Compound, Space group, Method, Closest approach in energy of the next band to the lowest conduction band in the vicinity of the CBM [eV], Minimum directional electron effective mass [mₑ], Effective electron mass mn* in the direction of largest mass [mₑ], Magnitude of the exchange splitting of the conduction band edge [eV], CB to CB+1 separation ΔE at the CBM k-point [eV], Smallest separation ΔE_min to the next band for near-edge hole states [eV]
Ni₂SiO₆, No. 162, r2SCAN+U+rVV10, 0.54, 0.55, 0.61, 0.00, 0.67, 0.57